crystal & space group & case & theory & remark & result \\
\hline
Li5Ni3N3 & P-62m & averaged over orientations, single crystal with fully diffuse surfaces & RPBE + a Boltzmann size-effect model & not checked against measurements; its bulk resistivity comes from a calculation that missed its lab check & square-wire resistivity at 295 K and 5 nm linewidth 525 μΩ·cm; square-wire resistivity at 295 K and 10 nm linewidth 277 μΩ·cm; square-wire resistivity at 295 K and 20 nm linewidth 153 μΩ·cm; square-wire resistivity at 295 K and 50 nm linewidth 79.1 μΩ·cm \\
epsilon-Cu3Sn & Pmmn & (011) top surface, current in that plane and perpendicular to [100], single crystal with fully diffuse surfaces, with the a axis shorter than b & r2SCAN + a Boltzmann size-effect model & not checked against measurements; its bulk resistivity comes from a calculation that missed its lab check & square-wire resistivity at 295 K and 5 nm linewidth 23.4 μΩ·cm; square-wire resistivity at 295 K and 10 nm linewidth 15.1 μΩ·cm; square-wire resistivity at 295 K and 20 nm linewidth 10.8 μΩ·cm \\